| Formula | Symmetry | System | Theory | Remark | Result |
|---|---|---|---|---|---|
| c-boron nitride | - | nearest-neighbor V(N)–V(B) pair, charge -1, spin 1/2, about Cs symmetry, nucleus: B with 4 N at 1.51 to 1.59 Å, 1.51 Å from the atom with the most spin | r2SCAN on HSE06 geometries | in a test radical the isotropic part was over 25% off the all-electron value | isotropic component of the boron-11 hyperfine interaction -19.8 MHz; dipolar hyperfine coupling T of ¹¹B (A∥ = a_iso + 2T) 2.31 MHz |
| alpha-quartz SiO2 | P3221 | B on Si's site next to P on Si's site, charge +1, spin 1/2, about C1 symmetry, nucleus: B with 4 O at 1.39 to 1.51 Å, part of the defect, 1.47 Å from the atom with the most spin | DD-PBE0 on HSE06 geometries | - | isotropic component of the boron-11 hyperfine interaction -22.7 MHz; dipolar hyperfine coupling T of ¹¹B (A∥ = a_iso + 2T) -2.55 MHz; nuclear quadrupole coupling constant of ¹¹B -1.23 MHz; net spin within the atom's Voronoi cell -0.023 electrons |